- Al2SbP in R3m, Pm order with 50% unlike pairs: MACE-MPA-0 (machine-learned potential) ΔE relative to the R3m configuration 0.000 meV per atom